Computed values

## α-cristobalite SiO2(101) slab carrying 4.9 OCH3 per nm² of surface, Si atom (in Cl3Si; bonded to 3 Cl, and to O of the surface) of reacted SiCl4 (split into Cl3Si (on O) and CH3Cl (with CH3 from the slab, with no bond to the surface)), surface concentration Γ = 0.61 nm⁻²
PBEsol ΔSCF on r²SCAN+rVV10 geometries results
remark: its lab check passed, but had no case like this; other products may be lower
core-level Si 2p3/2 binding energy (from the vacuum level of the adsorbate-free surface, calibrated to one measured line): 108.36 eV
core-level Si 2p3/2 binding-energy shift (relative to the substrate's own line): 0.97 eV

## (2×1)-reconstructed Si(100) surface with each dimer atom capped by one H, surface Si atom (bonded to H and 2 Si, and to Ni of the adsorbate; 0.3 Å above the adsorbate-free surface's top heavy atom) beside the adsorbed product of the step Si-H* + NiCp2 → Si-Ni(C5H5)* + CpH, surface concentration Γ = 0.85 nm⁻²
PBEsol ΔSCF on r²SCAN+rVV10 geometries results
remark: its lab check passed, but had no case like this; the product may have lower forms
core-level Si 2p3/2 binding energy (from the vacuum level of the adsorbate-free surface, calibrated to one measured line): 104.29 eV
core-level Si 2p3/2 binding-energy shift (relative to the substrate's own line): 0.30 eV